cluster of 6 Mg atoms on the bare TiN(100) surface, lowest-energy isomer identified, without surface reaction | RPBE (remark: the same calculation in r2SCAN+rVV10 missed its lab check; a larger cell may hold a lower, longer shape) | binding energy per atom against isolated adatoms (positive if bound) 0.56 eV | energy to detach one atom as an isolated adatom 0.64 eV | energy per atom relative to the bulk metal 0.53 eV | binding energy per atom against free atoms (positive if bound) 0.80 eV | energy to split into adsorbed clusters of 4 and 2 atoms 0.71 eV | energy to split into adsorbed clusters of 3 and 3 atoms 1.03 eV
2-atom silver cluster adsorbed on the α-cristobalite SiO2(101) surface bearing 2.4 trimethylsiloxy and 2.4 OH groups per nm², lowest-energy isomer identified, without surface reaction | HSE06+D3(BJ)//r2SCAN+rVV10 (remark: the same calculation in r2SCAN+rVV10 missed its lab check; an atom lies within the surface) | binding energy per atom against isolated adatoms (positive if bound) 0.77 eV | energy to detach one atom as an isolated adatom 1.54 eV | binding energy per atom against free atoms (positive if bound) 1.24 eV